Simulation summary

The (0001) surface of beta-Si₃N₄ (space group P6₃/m, hexagonal) (d_slab = 7.3 Å) was studied in DFT (PBE), where its electron affinity equals 3.8 eV. Experiment gives Si3N4 (amorphous) an electron affinity of 2.1 eV.
The (100) surface of HfTiO4 (space group P21) (9.7 Å film) was studied in DFT (PBEsol), where its electron affinity equals 4.9 eV.